Compound & Symmetry & Functional & Result \\
\hline
rhombohedral Zn & R-3m, rhombohedral & r²SCAN & average atomic basin volume of zinc from Bader analysis 14.6 Å^3 \\
tetragonal Cs2K2OBr2 & I4/mmm, tetragonal & r²SCAN+rVV10 & average atomic basin volume of cesium from Bader analysis 40.5 Å^3; average atomic basin volume of potassium from Bader analysis 20.6 Å^3; average atomic basin volume of oxygen from Bader analysis 19.4 Å^3; average atomic basin volume of bromine from Bader analysis 45.8 Å^3 \\
monoclinic tantalum fluoride TaF5 & P2_1/c, monoclinic & r²SCAN+rVV10 & average atomic basin volume of tantalum from Bader analysis 9.0 Å^3; average atomic basin volume of fluorine from Bader analysis 14.7 Å^3 \\
tetragonal lanthanum silver niobium oxide LaAgNb2O7 & I-4m2, tetragonal & r²SCAN & average atomic basin volume of silver from Bader analysis 24.3 Å^3; average atomic basin volume of lanthanum from Bader analysis 17.2 Å^3; average atomic basin volume of niobium from Bader analysis 9.3 Å^3; average atomic basin volume of oxygen from Bader analysis 14.5 Å^3 \\